{"formula": "GaP:Cd ([Cd] = 1×10¹⁷ cm⁻³, ε = +0.32%)", "xc": "VASP (r2SCAN)", "binding energy [meV]": 68.9, "rms radius [nm]": 1.80, "freeze-out temperature [K]": 211}
{"formula": "Si with 2×10¹⁴ cm⁻³ B at +0.45% strain", "xc": "VASP (r2SCAN)", "binding energy [meV]": 34.1, "rms radius [nm]": 3.07, "freeze-out temperature [K]": 55.6}
{"formula": "InP containing 2×10¹⁶ magnesium atoms/cm³ at a strain of +0.2%", "xc": "VASP (PBEsol)", "binding energy [meV]": 33.0, "rms radius [nm]": 3.23, "freeze-out temperature [K]": 96.0}
{"formula": "Mg-doped GaP (1×10¹⁵ cm⁻³) under +0.43% strain", "xc": "VASP (r2SCAN)", "binding energy [meV]": 46.3, "rms radius [nm]": 2.44, "freeze-out temperature [K]": 82.6}